{"formula": "[Zn(C2H4N4)(H2O)5]²⁺(aq)", "case": "octahedral, singlet, ligand bound by 1 ring N, protonated at ring N; ligand, in any protonation state: 3-amino-1,2,4-triazole", "xc": "B3LYP-D4/C-PCM with 12 explicit outer waters", "mean zinc–ring nitrogen bond length [angstrom]": 2.089, "average Zn–O_w bond distance [angstrom]": 2.162, "n_HB donated to outer-shell waters": 10, "H-bond count with outer waters (solute as acceptor)": 1}